Simulation summary

r2SCAN meta-GGA predicts that the (331) surface of TaW3 (space group Fm-3m) has a surface energy σ of 3.66 J/m^2.
r2SCAN meta-GGA predicts that the (11-3) surface of Sr3Bi4O9 (space group Cc) (remark: perhaps lowered by a distortion) has a surface energy σ of 0.57 J/m^2.